Computed values

Calculations on triclinic Mg$_{4}$ZnSSe$_{4}$ in P1 with HSE yield a formation enthalpy of -1.32 eV/atom.
Calculations on tetragonal WMo$_{6}$ in I4/mmm with PET-MAD-S 1.6 (machine-learned potential) yield a formation enthalpy of 0.00 eV/atom.
With r2SCAN+SOC, we obtain for tetragonal YHf$_{2}$Rh$_{3}$ in P4/mmm (remark: doubtful: it includes the strain energy of another functional's geometry) a formation enthalpy of -0.92 eV/atom.
Calculations on Ag2CdGeS4 in Pmn21 with PET-OMAD-S+D3(BJ) (machine-learned potential) yield a formation enthalpy of -0.39 eV/atom.